Computed values

We ran vdW-DF3-opt2 on a (1 1 0) slab of orthorhombic AgBaSe3Y (No. 63) (4.0 Å film) and found that its IP is 4.82 eV.
We ran HLE16 on a (0 0 1) slab of monoclinic AlFrPo2 (No. 15) (12.3 Å film) and found that its IP is 5.45 eV.
When a (0 1 0) slab of monoclinic O5Sc2Sr2 (No. 12) (8.2 Å film) is calculated with HSE06, the IP is 5.20 eV.
We ran sX-LDA on the (100) surface of In4GaAs4Sb (I-4m2) (8.6 Å film) and found that its IP is 5.07 eV.
We ran HSE06 on a (0 1 0) slab of monoclinic Hg3S4Zn (No. 8) (4.0 Å film) and found that its IP is 6.23 eV.
We ran r²SCAN+rVV10 on a two-dimensional crystal of alpha-OSn (No. 129) (1 layer) and found that its IP is 5.82 eV. Measurements on OSn (P4/nmm) find an ionisation energy of 4.65 eV (film, p-type, measured in air, photoelectron spectroscopy in air).
We ran r²SCAN+D3(BJ)-ATM on the (010) surface of BaCaC2O6 (P21/m) (7.8 Å film) and found that its IP is 5.78 eV.
When a (0 1 0) slab of monoclinic As3BiSe6 (No. 11) (7.7 Å film) is calculated with LDA, the IP is 5.47 eV.
We ran LDA on a (0 1 0) slab of monoclinic Pb4SSe3 (No. 12) (8.6 Å film) and found that its IP is 4.84 eV.
When a sheet of Ge2AlTaO6 (R3) (1 layer) is calculated with vdW-DF-C09, the IP is 5.89 eV.
When the (100) surface of Ba2OHI (C2/m) (12.2 Å film) is calculated with LDA, the IP is 4.85 eV.
When a (1 1 0) slab of α-PbO2-type O2Sn (11.0 Å film) is calculated with LDA, the IP is 7.50 eV. In the lab, O2Sn (P42/mnm) shows an ionisation energy of 7.9 eV (valence band maximum relative to vacuum).
We ran r2SCAN on a (0 1 0) slab of orthorhombic InN2Sc (No. 26) (12.2 Å film) and found that its IP is 5.32 eV.
We ran r²SCAN+D3(BJ) on a (1 0 0) slab of tetragonal AlAs2In2N (No. 119) (7.9 Å film) and found that its IP is 4.78 eV.
We ran LDA on a (11-20) slab of hexagonal CaHgO2 (No. 194) (8.9 Å film) and found that its IP is 4.97 eV.
We ran HSE06 on a two-dimensional crystal of GeTe and found that its IP is 4.61 eV.
We ran PBEsol on a (11-20) slab of trigonal AgSe2Y (No. 164) (4.0 Å film) and found that its IP is 5.36 eV.
We ran HSE06 on a (11-20) slab of rhombohedral Be2MgS5Zn2 (No. 160) (7.3 Å film) and found that its IP is 6.91 eV.
We ran r2SCAN on a (1 0 0) slab of orthorhombic Cd3S2Te (No. 44) (8.5 Å film) and found that its IP is 6.00 eV.
We ran HSEsol on a (1 0 0) slab of monoclinic Cd3Hg2S3Se2 (No. 5) (4.7 Å film) and found that its IP is 6.42 eV.
When a (11-20)-cut slab of PbSnTe2 (about 9 Å thick ({110} on the underlying cubic axes)) is calculated with rev-vdW-DF2, the IP is 4.57 eV.
When a (11-20) slab of rhombohedral Ge2Ni2TiZr (No. 160) (8.1 Å film) is calculated with r2SCAN, the IP is 4.01 eV.
When a (1 0 0) slab of orthorhombic O3SeSr (No. 62) (18.7 Å film) is calculated with r²SCAN+D3(BJ)-ATM, the IP is 5.77 eV.
When a (0 1 0) slab of monoclinic N2ScY (No. 12) (14.9 Å film) is calculated with PBEsol, the IP is 2.99 eV.